4H-silicon carbide (space group P6_3mc), substitutional chromium on the silicon site, 4H polytype, charge 0, spin 1, on the quasi-cubic site of Si, about C3v symmetry, nucleus: C with 3 Si at 1.87 to 1.88 Å and 1 Cr at 1.94 Å, 1.94 Å from the atom with the most spin, mean of 3 alike; HSE; ¹³C isotropic hyperfine parameter a_iso -22.2 MHz; dipolar part of the ¹³C hyperfine interaction, (A∥ − A_iso)/2 -1.66 MHz; site spin magnetisation (Voronoi-cell integration) -0.070 electrons; Ns↑ − Ns↓ in the atom's PAW sphere -0.008 electrons; p-orbital spin population in the atom's PAW sphere -0.053 electrons
diamond (carbon), substitutional oxygen impurity, charge +1, spin 1/2, about C3v symmetry, nucleus: C with 4 C at 1.48 to 1.54 Å, 1.48 Å from the atom with the most spin, mean of 3 alike; HSE; ¹³C isotropic hyperfine parameter a_iso -27.9 MHz; dipolar part of the ¹³C hyperfine interaction, (A∥ − A_iso)/2 1.16 MHz; site spin magnetisation (Voronoi-cell integration) -0.003 electrons; Ns↑ − Ns↓ in the atom's PAW sphere -0.004 electrons; p-orbital spin population in the atom's PAW sphere -0.017 electrons
diamond cubic Si (space group Fd-3m), C on Si's site next to interstitial C, charge 0, spin 1, about D2d symmetry, nucleus: C with 1 C at 1.42 Å and 2 Si at 1.90 Å, part of the defect and with the most spin, mean of 2 alike; HSE; ¹³C isotropic hyperfine parameter a_iso 22.9 MHz; dipolar part of the ¹³C hyperfine interaction, (A∥ − A_iso)/2 26.6 MHz; site spin magnetisation (Voronoi-cell integration) 0.623 electrons; Ns↑ − Ns↓ in the atom's PAW sphere 0.017 electrons; p-orbital spin population in the atom's PAW sphere 0.304 electrons
α-alumina (space group R-3c), carbon–oxygen defect pair (C_Al–O_i), charge 0, spin 1/2, about C1 symmetry, nucleus: C with 3 O at 1.20 to 1.35 Å, part of the defect, 2.43 Å from the atom with the most spin; PBEsol on HSE06 geometries (remark: this charge is never the stable one); ¹³C isotropic hyperfine parameter a_iso -4.67 MHz; dipolar part of the ¹³C hyperfine interaction, (A∥ − A_iso)/2 7.04 MHz; site spin magnetisation (Voronoi-cell integration) 0.057 electrons